Calculated properties

compound & space group & system & theory & mean distance to the nearest neighbour [Å] & distance between the film's outermost nuclei [Å] & shortest distance between two atoms [Å] \\
\hline
Hf$_{2}$CSi(100) surface & Imm2, no. 44 & 4.6 Å film & r²SCAN & 2.173 & 3.447 & 1.931 \\